DFT results

At the SevenNet-0 (machine-learned potential) level, Rb2SrCaBr6 (P21/c) shows an enthalpy of formation of -2.1 eV atom⁻¹. According to LDA, cubic NaCd2 (Fd-3m) (remark: doubtful: it includes the strain energy of another functional's geometry) has an enthalpy of formation of -0.1 eV atom⁻¹. In experiments on NaCd2 (γ), the formation enthalpy is -35 kJ/mol. At the PBE level, InCrO3 (Pnma) (remark: not the ground state; doubtful: it includes the strain energy of another functional's geometry) shows an enthalpy of formation of -1.7 eV atom⁻¹. According to PBE, orthorhombic La2Pd7Ni2Sb3 (Cmcm) has an enthalpy of formation of -0.6 eV atom⁻¹. According to PBEsol, tetragonal Sn3SSeTe (I4mm) has an enthalpy of formation of -0.4 eV atom⁻¹. At the vdW-DF-cx level, trigonal Ti2V3MoN6 (P3m1) shows an enthalpy of formation of -1.5 eV atom⁻¹. At the PBE level, tetragonal Y2PdInPb4 (P4/mmm) shows an enthalpy of formation of -0.4 eV atom⁻¹. At the r2SCAN level, trigonal HfReS2Se2 (P3m1) (remark: doubtful: it includes the strain energy of another functional's geometry) shows an enthalpy of formation of -0.8 eV atom⁻¹. At the LDA level, TaWTe4 (P-6m2) shows an enthalpy of formation of -0.1 eV atom⁻¹. According to PBEsol, tetragonal Pb2ZrSnO6 (P4/mmm) has an enthalpy of formation of -2.0 eV atom⁻¹. At the PBE level, monoclinic HfPtTe4 (P2/m) (remark: doubtful: it includes the strain energy of another functional's geometry) shows an enthalpy of formation of -0.5 eV atom⁻¹. At the vdW-DF-cx level, monoclinic In2Hf2O7 (C2/m) (remark: doubtful: it includes the strain energy of another functional's geometry) shows an enthalpy of formation of -2.7 eV atom⁻¹.